Calculated properties

Q: What does PET-OMat-S (machine-learned potential) give for a (100)-oriented PtPb₄ surface (P4/nbm, tetragonal) (6.7 Å thick film)?
A: The surface formation energy is 0.22 J m⁻².

Q: What does DFT-PBE give for Si on the Al site (6-fold site) in delta-Al₃Ni₂ (1/18 substitution)?
A: The lattice parameter along the a axis is 4.015 Å, the unit-cell parameter c is 4.933 Å, the average of the 6 shortest interatomic distances from the doping site is 2.372 Å and the relative variation of the volume per atom is -0.738 %.

Task: estimate the DFT-PBE result for In substituting for Ta (site 1 of 2) in TaSiC2 (P3m1) (under +1.5% of biaxial strain in the (0001) plane (on the ordered crystal's own axes), 1 in 8).
Answer: substitution energy 2.11 eV

Task: estimate the SevenNet-0 (machine-learned potential) result for chalcopyrite MgSiAs2 (I-42d).
Answer: volume 24.1 Å3/atom

Task: estimate the DFT-PBE result for the (001) surface of orthorhombic MnP (Pnma) (5.9 Å film).
Answer: surface formation energy 1.95 J m⁻²

Q: What does DFT-PBE give for Pb5SeTe4 (C2/m) (remark: doubtful)?
A: The hole effective mass (harmonic mean over directions) is 0.141 m₀.

Task: estimate the PBE+D3 result for a freestanding sheet of In₃GaSe₄ (Pm, monoclinic) (thickness of 2 layers) (remark: doubtful).
Answer: E_vac − E_VBM 5.52 eV

Q: What does PW91 give for HfTiSi2 (P21/m) (remark: doubtful: it includes the strain energy of another functional's geometry)?
A: The ΔHf is -0.76 eV per atom.

Q: What does SevenNet-0+D3(BJ) (machine-learned potential) give for the neutral Al vacancy in InAlO₃ (P6₃/mmc, hexagonal) (30-atom cell, chemical potentials of the pure elements)?
A: The formation energy E_f is 11.54 eV.

Q: What does r2SCAN+D3(BJ) give for a freestanding sheet of P-gold(I) bromide (thickness of 4 layers)?
A: The average nearest-neighbor distance ⟨dNN⟩ is 2.477 Å, the thickness excluding van der Waals radii is 22.96 Å and the average interlayer spacing is 6.322 Å.

Task: estimate the DFT-PBEsol result for N substituting for O (site 1 of 3) in Pb2ZrTiO6 (I4mm) (16.7% N) (remark: doubtful).
Answer: maximum atom-resolved spin moment 0.490 Bohr magnetons

Q: What does DFT-r2SCAN give for a (101̄0)-oriented NiAs-type vanadium phosphide surface (8.0 Å thick film)?
A: The electron work function is 4.84 eV.